Computed values

| crystal | symmetry | case | theory | remark | result |
|---|---|---|---|---|---|
| tetragonal Hf$_3$TaRu$_2$ | P4/mmm | neutral Ta-site vacancy, 24-atom cell, from the pure elements | PET-OMat-S (machine-learned potential) | - | ΔE$_f$ 2.09 eV |
| ScHfAu4 | - | (010) film, about 9 Å thick ({100} on the underlying tetragonal axes), with Ag for the outermost Au | GAM | - | electron work function 3.69 eV |
| Cu2SiS2Se | Imm2 | - | r2SCAN | - | enthalpy of formation -0.50 eV atom⁻¹ |
| WAs2 | Cmc21 | (010) surface, 17.6 Å film | PBEsol | - | surface formation energy 1.23 J m⁻² |
| TiMo2 | P-3m1 | (0001) surface, 8.3 Å film | r²SCAN+rVV10+SOC | doubtful: it includes the strain energy of another functional's geometry | surface formation energy 3.75 J m⁻² |
| TiAu2Zn2 | Cmcm | neutral Ti-on-Au antisite (next to 2 Au, 2 Ti and 8 Zn), 30-atom cell, from the pure elements | r2SCAN | - | ΔE$_f$ 0.70 eV |
| SrCaTi2N4 | P4mm | neutral Sr interstitial, 32-atom cell, from the pure elements | LDA | doubtful: it includes the strain energy of another functional's geometry | ΔE$_f$ 2.55 eV |
| La2Pd2Au3 | C2/m | (001) surface, 13.4 Å film | HSEsol | - | electron work function 4.38 eV |